r2SCAN run on Ti2Bi in I4/mmm, (100)-oriented surface, t_film = 8.1 Å finished: DOS near EF (about ±0.2 eV) = 1.431 states/eV per atom
HISS+SOC run on platinum monoboride in P-3m1, (11-20)-oriented surface, t_film = 4.6 Å (remark: doubtful) finished: work function Φ = 5.25 eV